Formula  Symmetry  Functional  Remark  Result
Al2In3N2As3  R3m, No. 160  HSE06  doubtful: it includes the strain energy of another functional's geometry  E_f -0.20 eV atom⁻¹
Li4OCl2  I4/mmm, No. 139  SevenNet-0 (machine-learned potential)  -  V/N 13.6 Å³ per atom